First-principles data

Formula; System; Functional; Remark; Result
a 5-layer stack of MoS2 in AbA BcB CaC AcA BaB stacking; sites lettered from the bottom, anions in capitals; HSE06 on r²SCAN+rVV10 geometries; not checked against measurements; "E_CBM(K) − E_vac (top side) -4.266 eV; proportion of the conduction-band-edge state localised in layer 1 from the bottom 100 %; proportion of the conduction-band-edge state localised in layer 2 from the bottom 0.00 %; proportion of the conduction-band-edge state localised in layer 3 from the bottom 0.00 %; proportion of the conduction-band-edge state localised in layer 4 from the bottom 0.00 %; proportion of the conduction-band-edge state localised in layer 5 from the bottom 0.00 %"
a 5-layer stack of WS2 in AbA BaB AcA CbC BcB stacking; sites lettered from the bottom, anions in capitals; r²SCAN+rVV10; not checked against measurements; "conduction band minimum at 0.53 of the way along Γ–K relative to the top vacuum level -4.147 eV; proportion of the conduction-band-edge state localised in layer 1 from the bottom 23 %; proportion of the conduction-band-edge state localised in layer 2 from the bottom 43 %; proportion of the conduction-band-edge state localised in layer 3 from the bottom 23 %; proportion of the conduction-band-edge state localised in layer 4 from the bottom 9 %; proportion of the conduction-band-edge state localised in layer 5 from the bottom 2 %"
a 5-layer stack of GaS in AbbA BccB AbbA BccB AbbA stacking; sites lettered from the bottom, anions in capitals; r²SCAN+rVV10; not checked against measurements; "CBM energy at the M point referenced to the top-surface vacuum level -3.873 eV; proportion of the conduction-band-edge state localised in layer 1 from the bottom 2 %; proportion of the conduction-band-edge state localised in layer 2 from the bottom 26 %; proportion of the conduction-band-edge state localised in layer 3 from the bottom 45 %; proportion of the conduction-band-edge state localised in layer 4 from the bottom 26 %; proportion of the conduction-band-edge state localised in layer 5 from the bottom 2 %"
5-layer stack of GaSe in AbbA CaaC AbbA CaaC AbbA stacking; sites lettered from the bottom, anions in capitals; HSE06 on r²SCAN+rVV10 geometries; not checked against measurements; "zone-center conduction-band minimum (CBM) measured from the upper-surface vacuum level -3.630 eV; proportion of the conduction-band-edge state localised in layer 1 from the bottom 13 %; proportion of the conduction-band-edge state localised in layer 2 from the bottom 23 %; proportion of the conduction-band-edge state localised in layer 3 from the bottom 28 %; proportion of the conduction-band-edge state localised in layer 4 from the bottom 23 %; proportion of the conduction-band-edge state localised in layer 5 from the bottom 13 %"
5-layer stack of WSe2 in AbA CaC AbA BcB CaC stacking; sites lettered from the bottom, anions in capitals; HSE06 on r²SCAN+rVV10 geometries; not checked against measurements; "conduction band minimum at 0.56 of the way along Γ–K relative to the top vacuum level -3.689 eV; proportion of the conduction-band-edge state localised in layer 1 from the bottom 13 %; proportion of the conduction-band-edge state localised in layer 2 from the bottom 39 %; proportion of the conduction-band-edge state localised in layer 3 from the bottom 32 %; proportion of the conduction-band-edge state localised in layer 4 from the bottom 13 %; proportion of the conduction-band-edge state localised in layer 5 from the bottom 3 %"
5-layer stack of BN in Ab Bc Ab Ba Ab stacking; sites lettered from the bottom, anions in capitals; r²SCAN+rVV10; not checked against measurements; "CBM energy at the M point referenced to the top-surface vacuum level -1.203 eV; proportion of the conduction-band-edge state localised in layer 1 from the bottom 3 %; proportion of the conduction-band-edge state localised in layer 2 from the bottom 27 %; proportion of the conduction-band-edge state localised in layer 3 from the bottom 34 %; proportion of the conduction-band-edge state localised in layer 4 from the bottom 29 %; proportion of the conduction-band-edge state localised in layer 5 from the bottom 8 %"